First-principles data

| formula | system | method | remark | result |
|---|---|---|---|---|
| amorphous In-Ga oxide (In:Ga = 2:1) | O atom (of those within 4 Å) whose 1s level changes most at an O vacancy (charge +2) | r2SCAN with a full core hole | such values missed their lab check; a learned potential made the glass; some sites aren't minima in HSE06; some sites include a lasting rearrangement of the glass | site-to-site variation (1σ) in the O K-edge XAS centroid energy across 35 sites 0.27 eV; mean O K-edge absorption centroid energy of the 11 O atoms bonded to 2 In and 1 Ga (window 528–548 eV, broadening 1 eV, energy scale calibrated to the measured peak of ZnO) 538.48 eV; mean O K-edge absorption centroid energy of the 7 O atoms bonded to 2 In and 2 Ga (window 528–548 eV, broadening 1 eV, energy scale calibrated to the measured peak of ZnO) 538.69 eV; centroid of the O K-edge X-ray absorption spectrum between 528 and 548 eV, broadened by 1 eV, aligned to the experimental peak of ZnO and averaged over the 5 sites where O is coordinated by 3 In 538.30 eV; mean O K-edge absorption centroid energy of the 6 O atoms bonded to 3 In and 1 Ga (window 528–548 eV, broadening 1 eV, energy scale calibrated to the measured peak of ZnO) 538.31 eV; mean O K-edge absorption centroid energy of the 4 O atoms bonded to 1 In and 2 Ga (window 528–548 eV, broadening 1 eV, energy scale calibrated to the measured peak of ZnO) 538.82 eV |
| amorphous 3:2:1 indium-gallium-zinc oxide | hydroxyl's O at interstitial H (charge +1) | LAK with a full core hole on r2SCAN geometries | such values missed their lab check; a learned potential made the glass; some sites include a lasting rearrangement of the glass | site-to-site variation (1σ) in the O K-edge XAS centroid energy across 32 sites 0.27 eV; mean O K-edge absorption centroid energy of the 3 O atoms bonded to 1 Ga and 1 Zn (window 528–548 eV, broadening 1 eV, energy scale calibrated to the measured peak of ZnO) 539.24 eV; centroid of the O K-edge X-ray absorption spectrum between 528 and 548 eV, broadened by 1 eV, aligned to the experimental peak of ZnO and averaged over the 4 sites where O is coordinated by 2 In 539.31 eV; mean O K-edge absorption centroid energy of the 8 O atoms bonded to 2 In and 1 Ga (window 528–548 eV, broadening 1 eV, energy scale calibrated to the measured peak of ZnO) 539.43 eV; mean O K-edge absorption centroid energy of the 4 O atoms bonded to 2 In and 1 Zn (window 528–548 eV, broadening 1 eV, energy scale calibrated to the measured peak of ZnO) 539.29 eV; mean O K-edge absorption centroid energy of the 5 O atoms bonded to 1 In and 1 Ga (window 528–548 eV, broadening 1 eV, energy scale calibrated to the measured peak of ZnO) 539.46 eV |
| amorphous indium zinc oxide with an atomic In:Zn ratio of 1:1 | random O atom, without defects | LAK with a full core hole on r2SCAN geometries | such values missed their lab check; a learned potential made the glass | site-to-site variation (1σ) in the O K-edge XAS centroid energy across 56 sites 0.24 eV; mean O K-edge absorption centroid energy of the 3 O atoms bonded to 2 In and 1 Zn (window 528–548 eV, broadening 1 eV, energy scale calibrated to the measured peak of ZnO) 538.29 eV; mean O K-edge absorption centroid energy of the 20 O atoms bonded to 2 In and 2 Zn (window 528–548 eV, broadening 1 eV, energy scale calibrated to the measured peak of ZnO) 538.36 eV; mean O K-edge absorption centroid energy of the 13 O atoms bonded to 3 In and 1 Zn (window 528–548 eV, broadening 1 eV, energy scale calibrated to the measured peak of ZnO) 538.22 eV; centroid of the O K-edge X-ray absorption spectrum between 528 and 548 eV, broadened by 1 eV, aligned to the experimental peak of ZnO and averaged over the 6 sites where O is coordinated by 4 In 538.06 eV; mean O K-edge absorption centroid energy of the 8 O atoms bonded to 1 In and 3 Zn (window 528–548 eV, broadening 1 eV, energy scale calibrated to the measured peak of ZnO) 538.36 eV |